First-principles data

When K substituting for Ga (K_Ga) in beta-Ga₂O₃ in C2/m, no. 12 (charge -1, spin 1/2, on the Ga site with 6 O at a mean 2.00 Å, about C1 symmetry, nucleus: Ga with 6 O at 1.93 to 2.08 Å, 3.26 Å from the atom with the most spin) is calculated with r2SCAN on HSE06 geometries (remark: this charge is never the stable one; the isotropic part lacks core polarization; in a test radical the isotropic part was over 25% off the all-electron value), the isotropic ⁶⁹Ga hyperfine coupling a is -17.1 MHz and the axial ⁶⁹Ga hyperfine coupling b (A∥ = a + 2b) is 0.38 MHz. When an O atom (neighbours Zn at 1.97 Å (which has 4 O), Zn at 2.05 Å (4 O), Zn at 2.07 Å (4 O), In at 2.18 Å (3 O); 2.74 Å from the defect) at an O vacancy with one H 2.7 Å away (charge 0; as H on metal; the missing O was bonded to 1 In and 2 Zn; the metals nearest to the vacant site are In at 1.7 Å, Zn at 2.2 Å, Zn at 2.5 Å, Zn at 2.6 Å and Zn at 3.1 Å) in indium zinc oxide (amorphous, 1 In per 5 Zn) is calculated with HSE06 on r2SCAN geometries (remark: a learned potential made the glass; this form is never the stable one in HSE06), the net s spin on the atom (in its PAW sphere) is 0.004 electrons and the net p spin on the atom (in its PAW sphere) is 0.075 electrons. When the vacancy-O pair (V_Ga–O_As) in GaAs (net spin 1 μB at charge -1 and 0 μB at charge -2) is calculated with DD-r2SCAN, the transition level above valence band (-1/-2) is 0.52 eV and the transition level below conduction band (-1/-2) is 0.83 eV. When the recoil ejection of SiH from the surface of H-terminated Si₀.₅Ge₀.₅(100)-(2×1) (one H per dimer atom) (kick 50° from the outward normal at a random open azimuth to the group SiH as a whole, which has 3 Si-Ge bonds to the surface and whose Si lies 1.47 Å below the highest atom, 1.22 nm² cell at 0 K, one trajectory after a recoil of 8.626 eV, the departing fragment being the kicked atoms with any ligands that hung on them, less any that have broken away) is calculated with r2SCAN molecular dynamics, the kinetic energy of the departing fragment along the normal (at 10.83 fs) is 2.98 eV, the kinetic energy of the departing fragment along the normal (at 23.6 fs) is 1.80 eV, the kinetic energy of the departing fragment along the normal (at 40.92 fs) is 0.91 eV, the kinetic energy of the departing fragment along the normal (at 62.96 fs) is 0.66 eV, the kinetic energy of the departing fragment along the normal (at 86.08 fs) is 0.73 eV and the kinetic energy of the departing fragment along the normal (at 110.96 fs) is 0.54 eV. When the aqueous cleavage of the Si-C bond of Si(OH)3-CH3 (a cluster model of a low-k organosilicate) by HF2⁻ (4 further explicit waters, etchant at 1 mol/L, associative path) is calculated with ωB97M-V/SMD//B3LYP-D4 (remark: this method missed its lab check; the change with temperature is unreliable), the Gibbs energy barrier at 80 °C (largest rise from the reactants or any minimum reached first) is 164.0 kJ/mol and the log10 of the Eyring rate per bond in s⁻¹ (80 °C, 1 mol/L of etchant) is -11.4. When the H₃PO₄-assisted hydrolysis of the Si–Si bond in the silicon cluster model Si(SiH₃)₂F-SiH₃ in aqueous solution (3 further explicit waters, etchant at 1 mol/L, associative path) is calculated with r2SCAN-D4/SMD//B3LYP-D4 (remark: this method missed its lab check), the Gibbs energy of the reactant complex relative to the separated reactants (25 °C) is 19.5 kJ/mol, the Gibbs energy of the first transition state relative to the separated reactants (Si-O forms and 2 H transfers, 25 °C) is 80.6 kJ/mol, the Gibbs energy of the first intermediate relative to the separated reactants (adduct, 25 °C) is 57.9 kJ/mol, the Gibbs energy of the second transition state relative to the separated reactants (Si-Si breaks, 25 °C) is 107.8 kJ/mol, the Gibbs energy of the second intermediate relative to the separated reactants (with the bond broken and a new group on the center, 25 °C) is 96.9 kJ/mol and the Gibbs energy of the third transition state relative to the separated reactants (2 H transfers, 25 °C) is 91.8 kJ/mol. We ran HISS on Si on Al's site near the interface of Al2O3 on Si(001) (7.1 Å into the amorphous Al2O3 from interface 2, the lower (001) face of Si against Al2O3, at a site bonded to 5 O) (remark: one site in one model; shallow levels aren't counted; includes a wider rearrangement of the stack) and found that its stable charge across the gap of Si is 1 e. We ran r2SCAN+rVV10 on one He atom in Sc₂O₃ (amorphous) (remark: not checked against measurements; a learned potential made the glass) and found that its solution energy at the lowest site (from the free gas, negative if bound, median over 5 cells) is 0.46 eV and its solution energy at the lowest site with zero-point energy (from the free gas, negative if bound, median over 5 cells) is 0.52 eV. We ran LC-ωPBE-D3(BJ)/SMD//B3LYP-D4 on Si-Si cleavage by OH⁻(aq) in silicon modeled as the SiF₃-SiF₃ cluster (3 further explicit waters, etchant at 1 mol/L, associative path) (remark: this method missed its lab check) and found that its Gibbs energy of the product complex relative to the separated reactants (25 °C) is -202.7 kJ/mol. We ran r2SCAN+rVV10 on rescaled r2SCAN geometries on S bound to the Si vacancy in orthorhombic ZrSi₂ in Cmcm, no. 63 (the lowest of the inequivalent Si sites, S next to 8 Si and 4 Zr, including the vacancy's formation, S taken from S2 gas, removed Si referred to the pure element) (remark: not checked against measurements) and found that its solution energy (without zero-point energy) is -0.39 eV and its solution energy (with zero-point energy from r2SCAN) is -0.38 eV. When a perovskite SrTiO₃ supercell of 8 formula units with 1 Sr replaced by Bi and another 1 by Na (lowest arrangement found, stress-free, space group P1, pseudocubic axes a ≤ b ≤ c, single domain at 0 K and fixed strain) is calculated with DFT-PBEsol (remark: the same calculation in r2SCAN+rVV10 missed its lab check; functionals give different space groups; seems to include a switch that may be irreversible; the cell is polar, so this may be a frozen ferroelectric's response; omits the quantum motion that keeps real SrTiO3 non-polar), the permittivity between fields of ±1 MV/cm (along b) is 294, the polarization induced by 1 MV/cm (along b, in the stiffer sense) is 9.74 μC/cm², the energy density stored at 1 MV/cm (along b, in the stiffer sense) is 4.48 J/cm³, the polarization induced by 1 MV/cm (along b, in the softer sense) is 42.18 μC/cm² and the energy density stored at 1 MV/cm (along b, in the softer sense) is 5.08 J/cm³. We ran r2SCAN ΔSCF on r2SCAN+rVV10 geometries on a Hf atom (in C6H16HfN2; bonded to 2 N, and to 3 O of the surface) of the adsorbed product of the step O-H* + O-Hf(NEtMe)3* → (O)2Hf(NEtMe)2* + HNEtMe (earlier: Hf(NEtMe)4 binds at O-H and loses NEtMe as HNEtMe) on amorphous Ta₂O₅ with 4.7 OH groups/nm² (coverage 0.79 per nm²) (remark: not checked against measurements; one small patch, and a learned potential made the glass; the surface is metastable, as it has a lower form; the product may have lower forms; less sure for a transition metal in a compound) and found that its core-level Hf 4f7/2 binding-energy shift (relative to Hf bonded to 4 N in gaseous Hf(NEtMe)4) is 0.28 eV, its initial-state part of the Hf 4f7/2 shift (relative to Hf bonded to 4 N in gaseous Hf(NEtMe)4) is 0.96 eV and its final-state (screening) part of the Hf 4f7/2 shift (relative to Hf bonded to 4 N in gaseous Hf(NEtMe)4) is -0.68 eV. When the reaction Si-O-H* + ZrCl4 → Si-O-ZrCl3* + HCl (next cycle's ligand exchange; following O-H* + SiCl4 → O-SiCl3* + HCl and then O-SiCl3* + H2O → O-SiCl2(OH)* + HCl and then O-SiCl2(OH)* + H2O → O-SiCl(OH)2* + HCl and then O-SiCl(OH)2* + H2O → O-Si(OH)3* + HCl; the grafted Si is bonded to one O of the surface) on α-cristobalite SiO2(101) with 4.9 single silanols per nm² (1.63 nm² cell) is calculated with r2SCAN+rVV10, the highest occupied level of the slab (after the step, with any gaseous product gone, relative to vacuum) is -7.97 eV, the lowest unoccupied level of the slab (after the step, with any gaseous product gone, relative to vacuum) is -3.16 eV and the change in the cell's outward dipole (after the step, with any gaseous product gone, from the surface before the step) is -0.51 e Å. When the Ti-Sc pair (Ti_Al–Sc_Al) in AlN (charge 0, spin 1/2, about Cs symmetry, nucleus: Al with 4 N at 1.88 to 1.91 Å, 2.98 Å from the atom with the most spin, mean of 2 alike) is calculated with PBEsol on HSE06 geometries (remark: the isotropic part lacks core polarization), the isotropic ²⁷Al hyperfine coupling a is 3.65 MHz and the axial ²⁷Al hyperfine coupling b (A∥ = a + 2b) is 0.49 MHz. We ran r2SCAN+rVV10 on a neutral Ga atom on Si's site in Br-covered Si(001)-2×1 (2.36 nm² cell) (remark: this method missed its lab check) and found that its segregation energy from the ninth atomic layer to the sixth atomic layer (negative if favourable) is -0.02 eV and its segregation energy from the ninth atomic layer to the top atomic layer, with that site's Br gone to the gas as ½ Br2 (negative if favourable) is 1.14 eV. When the second intermediate in the aqueous cleavage of the Si-Si bond of Si(SiH3)F2-SiH3 (a cluster model of silicon) by OH⁻ (2 further explicit waters, etchant at 1 mol/L, associative path; at this point: with the bond broken and a new group on the center) is calculated with ωB97M-V/SMD//B3LYP-D4, the intrinsic atomic orbital charge on the central Si is 1.63 e, the intrinsic atomic orbital charge on the leaving Si is -0.23 e and the Si-O Wiberg bond order (new bond) is 0.82. When the recoil ejection of Al from the surface of initially adsorbate-free Al(111) slab with O added at an areal density of 4.8 nm⁻² (kick along the outward normal to the Al atom, which has 8 Al-Al and 2 Al-O bonds to the surface and lies 0.70 Å below the highest atom, 0.83 nm² cell at 0 K, one trajectory after a recoil of 6.754 eV) is calculated with r2SCAN molecular dynamics, the magnetic moment within the Al's atomic spheres (at 7.85 fs) is 0.00 μB, the magnetic moment within the Al's atomic spheres (at 15.95 fs) is 0.00 μB, the magnetic moment within the Al's atomic spheres (at 22.92 fs) is 0.00 μB, the magnetic moment within the Al's atomic spheres (at 31.96 fs) is 0.00 μB, the magnetic moment within the Al's atomic spheres (at 42.26 fs) is 0.00 μB and the magnetic moment within the Al's atomic spheres (at 52.21 fs) is 0.00 μB. We ran r2SCAN on r2SCAN+rVV10 geometries on the reaction Si-H + NH3 → Si-NH2 + H2 of one molecule with one Si-H bond in silicon-rich hydrogenated amorphous silicon nitride (SiN:H) with 13% H (modelled as Si52N56H16) (mean over 3 typical bonds) (remark: barely checked against measurements; the glass is a bond-switching model; probably about 0.2 eV too low, to judge by coupled cluster on molecules; at some sites a higher saddle may lie on the way) and found that its transition-state energy (relative to the free gas and the empty glass) is 1.72 eV. When a C atom (bonded to 2 H, N and C; one of 2 alike) of intact adsorbed SiH3(NEt2) on amorphous HfO₂ with 6.7 OH groups/nm² (coverage 0.84 per nm²) is calculated with r2SCAN on r2SCAN+rVV10 geometries (remark: one small patch, and a learned potential made the glass), the Bader charge of C (ground state) is 0.29 e, the Bader charge of C (with the core hole, counting its charge) is -0.77 e, the adsorbate's gain of Bader electrons with the core hole (which overstates the charge transfer) is 0.11 and the range of the initial-state C 1s shifts over the like atoms (highest less lowest) is 0.08 eV. When single-atom Y on H-saturated diamond(111) (one H per top-layer C) is calculated with HSE06//r2SCAN+rVV10 (remark: the same calculation in r2SCAN+rVV10 missed its lab check on barriers), the hopping diffusion barrier in the easiest direction is 0.012 eV. When NO* → N* + O* on Al-terminated NiAl(100) is calculated with RPBE//rev-vdW-DF2 (remark: not checked against measurements), the reaction energy (each species adsorbed separately) is -2.63 eV. When the transition state of the gas-phase abstraction TaH3Cp2 + CH3 → TaH2Cp2 + CH4 (doublet path) is calculated with ωB97X-D3(BJ), the magnitude of the imaginary frequency is 244 cm-1, the total Hirshfeld charge on the first reactant's atoms is 0.03 e and the net spin population on the first reactant's atoms is 0.19. When an ordered substitutional alloy with Ru occupying 1/16 of the W sites in W in Im3̄m, no. 229 (neutral W15Ru cell of symmetry Pm-3m, in tension along [100], other stresses relaxed) is calculated with DFT-PBEsol, the true tensile stress (at 1% tensile strain) is 3.82 GPa, the true tensile stress (at 2.5% tensile strain) is 9.04 GPa, the true tensile stress (at 5% tensile strain) is 16.4 GPa, the true tensile stress (at 7.5% tensile strain) is 22.2 GPa, the true tensile stress (at 10% tensile strain) is 25.3 GPa and the true tensile stress (at 12.5% tensile strain) is 25.9 GPa. We ran DFT-HSE06 on C on O's site next to N on O's site in monoclinic ZrO2 in P21/c (charge +2, spin 1/2, on the O site with 3 Zr at a mean 2.09 Å and the O site with 3 Zr at a mean 2.09 Å, about C1 symmetry, nucleus: C with 1 N at 1.23 Å and 2 Zr at 2.29 to 2.41 Å, part of the defect and with the most spin) and found that its isotropic ¹³C hyperfine coupling a is 16.8 MHz, its axial ¹³C hyperfine coupling b (A∥ = a + 2b) is 36.7 MHz, its net spin on the atom (in its Voronoi cell) is 0.383 electrons, its net s spin on the atom (in its PAW sphere) is 0.008 electrons and its net p spin on the atom (in its PAW sphere) is 0.180 electrons.